PBE gives ordered Sc0.25Ga0.5Al0.25N (Pm, monoclinic) (+2% uniaxial strain along [010], other dimensions held) (remark: doubtful) a direction-averaged hole mass m_h (harmonic mean) of 3.008 m_e.
PBE predicts that BAl2PAs2 (Imm2, orthorhombic) has an E_f of -0.24 eV atom⁻¹.
PBE gives a freestanding sheet of MoS2 (+1% biaxial strain in its plane) an E_vac − E_CBM of 4.41 eV.
CHGNet 0.3.0 (machine-learned potential) gives ordered Hf0.5Ti0.5VO4 (C222, orthorhombic) (-1.5% biaxial strain in the (010) plane) a mean atomic volume of 12.2 Å³/atom.
PET-OMAD-S (machine-learned potential) predicts that MoPt (P4/mmm) (remark: without LO-TO splitting) has an ω_max(Γ) of 186 cm⁻¹.
r2SCAN gives Ni3CdGe4O8 (Pm, monoclinic) (remark: not the ground state) a density of states N(E) averaged over approximately E_F ± 0.4 eV of 0.129 states/eV per atom, a spin polarization near the Fermi level of -82.16 % and a highest spin magnetic moment among all atomic sites of 1.614 μB.
PBE gives Li2TaNbO6 (R3) (-0.75% biaxial strain in the (0001) plane) a strain energy of 1.079 meV per atom and a mean biaxial stress (tension positive) of -1.691 GPa.
PBE predicts that MnFeNi6 (Fm-3m) (-0.75% biaxial strain in the (001) plane) has a density of states N(E) averaged over approximately E_F ± 0.2 eV of 0.755 states/eV per atom, a spin polarization near the Fermi level of -32.03 % and a highest spin magnetic moment among all atomic sites of 3.086 μB.